We ran DFT-r2SCAN on Ba4SbTe2Cl (#139) and found that its ΔHf is -2.0 eV/atom.

We ran DFT (LDA) on YInF6 (#225) and found that its ΔHf is -3.5 eV/atom.

When Hg3SbS4 (#215) is calculated with LAK (remark: doubtful: it includes the strain energy of another functional's geometry), the ΔHf is 0.1 eV/atom.

When Ta2RhAl3 (P63/mmc) is calculated with DFT-HSE06, the ΔHf is -0.7 eV/atom.